Calculated properties

Crystal & Space group & Theory & Remark & Result \\
\hline
Hf$_6$Sb$_2$W & P$\bar{6}$2m & r²SCAN & - & K$_0$ 124 GPa \\
LaSc$_3$Si$_3$ & Immm & r²SCAN & the magnetic order is undecided & magnetic moment per atom 0.00 Bohr magnetons per atom \\